Ba2HfO4 (space group I4/mmm) (-3% uniaxial strain along [001]) was studied in GGA-PBEsol, where its lowest ω_opt(Γ) (< 0 if imaginary) equals 92.09 cm⁻¹.